Simulation summary

* amorphous Ta<sub>2</sub>O<sub>5</sub> with 4.7 OH per 100 Å² of surface, reaction Hf(NMe2)4 → HfC8H24N4(H2)* (in which the surface's O-H bond parts, with what it took from the surface in brackets; Hf(NMe2)4 = tetrakis(dimethylamido)hafnium) at a full inhibitor layer of trimethoxy(propyl)silane (bound by Si(nPr)(OMe)3 + H* → SiC5H13O2* + CH4O; 1.6 per nm²), less one molecule per cell,, 1.27 nm² cell, gas at 10 Pa: transition-state theory on rev-vdW-DF2//r²SCAN+rVV10 (remark: not checked against measurements; one patch of a glass that a learned potential made; the product can fall back, so it assumes a further step that takes 1 s; the slab has a lower form; with estimated vibrations) log10 of the net rate per site in s⁻¹ at 150 °C, ignoring competing reactions -5.1, log10 of the net rate per site in s⁻¹ at 250 °C, ignoring competing reactions -8.0, log10 of the net rate per site in s⁻¹ at 350 °C, ignoring competing reactions -9.9
* amorphous SiO<sub>2</sub> with 4.1 OH per 100 Å² of surface, reaction O-H* + Ru(dmpd)2 → O-Ru(dmpd)* + Hdmpd (Ru(dmpd)2 = bis(2,4-dimethylpentadienyl)ruthenium) at a full inhibitor layer of (dimethylamino)trimethylsilane (bound by SiMe3(NMe2) + H* → SiC3H9* + C2H7N; 2.8 per nm²), 1.45 nm² cell, gas at 10 Pa: transition-state theory on HSE06-D3(BJ)//r²SCAN+rVV10 (remark: not checked against measurements; from a constrained structure, not a true saddle; one patch of a glass that a learned potential made; the final products' energy is unknown; the slab has a lower form; with estimated vibrations) log10 of the net rate per site in s⁻¹ at 150 °C, ignoring competing reactions -36.2, log10 of the net rate per site in s⁻¹ at 250 °C, ignoring competing reactions -29.6, log10 of the net rate per site in s⁻¹ at 350 °C, ignoring competing reactions -25.1
* bare Ru(0001), reaction Ru(tmm)(CO)3 → Ru(tmm)(CO)2* + CO* (Ru(tmm)(CO)3 = tricarbonyl(trimethylenemethane)ruthenium) at a full inhibitor layer of ethanol (bound by EtOH → C2H5O* + ½ H2; 5.7 per nm²), 1.57 nm² cell, gas at 10 Pa: transition-state theory on optB88-vdW//r²SCAN+rVV10 (remark: not checked against measurements; from a constrained structure, not a true saddle; the inhibitors move aside, over an unknown barrier; the top may be a constrained point on the way into the layer; with estimated vibrations) log10 of the net rate per site in s⁻¹ at 150 °C, ignoring competing reactions -19.8, log10 of the net rate per site in s⁻¹ at 250 °C, ignoring competing reactions -16.2, log10 of the net rate per site in s⁻¹ at 350 °C, ignoring competing reactions -13.7
* amorphous Si3N4 with 4.3 NH2 and 4.3 NH per nm², reaction [C2H2N3]* + Ru(EtCp)2 → EtCp* + [C2H2N3]Ru(EtCp) (Ru(EtCp)2 = bis(ethylcyclopentadienyl)ruthenium) at a full inhibitor layer of 1,2,4-triazole (bound by triazole + NH2* → C2H2N3* + NH3; 3.4 per nm²), 1.16 nm² cell, gas at 10 Pa: transition-state theory on rev-vdW-DF2//r²SCAN+rVV10 (remark: not checked against measurements; from a constrained structure, not a true saddle; its edge-sharing tetrahedra may be unusually reactive; one patch of a glass that a learned potential made; the final products' energy is unknown; the slab has a lower form; with estimated vibrations) log10 of the net rate per site in s⁻¹ at 150 °C, ignoring competing reactions -49.9, log10 of the net rate per site in s⁻¹ at 250 °C, ignoring competing reactions -40.6, log10 of the net rate per site in s⁻¹ at 350 °C, ignoring competing reactions -34.3
* TiN(100) (clean surface), reaction MoCl5 → MoCl4* + Cl* at a full inhibitor layer of aniline (bound by aniline → C6H6N* + ½ H2; 4.5 per nm²), less one molecule per cell,, 1.78 nm² cell, gas at 10 Pa: transition-state theory on rev-vdW-DF2//r²SCAN+rVV10 (remark: not checked against measurements; from a constrained structure, not a true saddle; the adsorbed precursor is ionized, so this holds only at about one per cell; the top may be a constrained point on the way into the layer; with estimated vibrations) log10 of the net rate per site in s⁻¹ at 250 °C, ignoring competing reactions 4.1, log10 of the net rate per site in s⁻¹ at 400 °C, ignoring competing reactions 3.9, log10 of the net rate per site in s⁻¹ at 550 °C, ignoring competing reactions 3.3
* bare tungsten(110), reaction MoOF4 → MoF4* + O* at a full inhibitor layer of aniline (bound by aniline → C6H6N* + ½ H2; 2.0 per nm²), less one molecule per cell,, 1.48 nm² cell, gas at 10 Pa: transition-state theory on r²SCAN+rVV10 (remark: not checked against measurements; with estimated vibrations) log10 of the net rate per site in s⁻¹ at 250 °C, ignoring competing reactions 4.2, log10 of the net rate per site in s⁻¹ at 400 °C, ignoring competing reactions 4.1, log10 of the net rate per site in s⁻¹ at 550 °C, ignoring competing reactions 3.9
* amorphous HfO<sub>2</sub> with 6.7 OH per 100 Å² of surface, reaction triazole → C2H2N3* + H* (by N-H scission; triazole = 1,2,4-triazole), 1.19 nm² cell, gas at 10 Pa: transition-state theory on r²SCAN+rVV10 (remark: this method missed its lab check on sticking probabilities; one patch of a glass that a learned potential made; the product can fall back, so it assumes a further step that takes 1 s; with estimated vibrations) log10 of the net rate per site in s⁻¹ at 150 °C, ignoring competing reactions -3.5, log10 of the net rate per site in s⁻¹ at 250 °C, ignoring competing reactions -3.0, log10 of the net rate per site in s⁻¹ at 350 °C, ignoring competing reactions -4.2, log10 of the net rate per site in s⁻¹ at 450 °C, ignoring competing reactions -5.5
* amorphous Al2O3 with 7.2 OH per nm², reaction O-H* + AlMe2(OiPr) → O-AlMe(OiPr)* + CH4 (AlMe2(OiPr) = isopropoxodimethylaluminium) at a full inhibitor layer of aniline (bound by aniline + OH* → C6H6N* + H2O; 4.5 per nm²), less one molecule per cell,, 1.11 nm² cell, gas at 10 Pa: transition-state theory on HSE06-D3(BJ)//r²SCAN+rVV10 (remark: not checked against measurements; an unconfirmed saddle; one patch of a glass that a learned potential made; other bonds change too; the slab has a lower form; with estimated vibrations) log10 of the net rate per site in s⁻¹ at 150 °C, ignoring competing reactions -1.8, log10 of the net rate per site in s⁻¹ at 250 °C, ignoring competing reactions -2.7, log10 of the net rate per site in s⁻¹ at 350 °C, ignoring competing reactions -3.3
* bare molybdenum(110), reaction Mo(MeCp)(CO)2(NO) → Mo(MeCp)(CO)2(NO)* (between the inhibitors; Mo(MeCp)(CO)2(NO) = dicarbonyl(methylcyclopentadienyl)(nitrosyl)molybdenum) at a full inhibitor layer of (dimethylamino)trimethylsilane (bound by SiMe3(NMe2) → SiC5H14N* + ½ H2; 2.0 per nm²), 1.54 nm² cell, gas at 10 Pa: transition-state theory on optB88-vdW//r²SCAN+rVV10 (remark: not checked against measurements; from a constrained structure, not a true saddle; the inhibitors move aside, over an unknown barrier; the top may be a constrained point on the way into the layer; with estimated vibrations) log10 of the net rate per site in s⁻¹ at 150 °C, ignoring competing reactions 0.1, log10 of the net rate per site in s⁻¹ at 250 °C, ignoring competing reactions -0.3, log10 of the net rate per site in s⁻¹ at 350 °C, ignoring competing reactions -0.5
* amorphous TiO<sub>2</sub> with 4.1 OH per 100 Å² of surface, reaction O-H* + Ru(EtCp)2 → O-Ru(EtCp)* + EtCpH (Ru(EtCp)2 = bis(ethylcyclopentadienyl)ruthenium) at a full inhibitor layer of acetic acid (bound by AcOH + OH* → C2H3O2* + H2O; 4.1 per nm²), less one molecule per cell,, 1.46 nm² cell, gas at 10 Pa: transition-state theory on r²SCAN+rVV10 (remark: not checked against measurements; an unconfirmed saddle; one patch of a glass that a learned potential made; the separated products may be too high; with estimated vibrations) log10 of the net rate per site in s⁻¹ at 150 °C, ignoring competing reactions -14.8, log10 of the net rate per site in s⁻¹ at 250 °C, ignoring competing reactions -12.7, log10 of the net rate per site in s⁻¹ at 350 °C, ignoring competing reactions -10.7
* amorphous MoO3 with 4.1 OH per nm² (a model of molybdenum's native oxide), reaction H2 → H* + H*, 1.46 nm² cell, gas at 10 Pa: transition-state theory on rev-vdW-DF2//r²SCAN+rVV10 (remark: r2SCAN+rVV10 missed its lab check on barriers; one patch of a glass that a learned potential made; the product can fall back, so it assumes a further step that takes 1 s; with estimated vibrations) log10 of the net rate per site in s⁻¹ at 150 °C, ignoring competing reactions -24.6, log10 of the net rate per site in s⁻¹ at 250 °C, ignoring competing reactions -22.1, log10 of the net rate per site in s⁻¹ at 350 °C, ignoring competing reactions -20.4, log10 of the net rate per site in s⁻¹ at 450 °C, ignoring competing reactions -19.2
* Si(100) (2×1) reconstructed surface with every dimer atom capped by one H, reaction [C4H9O3P]H* + HfCl4 → [C4H9O3P]HfCl3* + HCl at a full inhibitor layer of butylphosphonic acid (bound by BuPO3H2 + H* → PC4H10O3* + H2; 5.1 per nm²), 1.18 nm² cell, gas at 10 Pa: transition-state theory on r²SCAN+rVV10 (remark: not checked against measurements; a chelated product may be lower; from a constrained structure, not a true saddle; the products lie above the transition state; with estimated vibrations) log10 of the net rate per site in s⁻¹ at 150 °C, ignoring competing reactions -21.4, log10 of the net rate per site in s⁻¹ at 250 °C, ignoring competing reactions -16.9, log10 of the net rate per site in s⁻¹ at 350 °C, ignoring competing reactions -13.9